PBE predicts that H<sub>i</sub> in Ga2 Mg1 Sm2 (P4/mbm, No. 127) (remark: 4f moments left out) has a binding energy of a single interstitial H atom of 0.67 eV, a relaxation volume of one H interstitial of -2.9 Å3 and a ΔM<sub>tot</sub> of the cell on adding one H atom of 0.00 μB.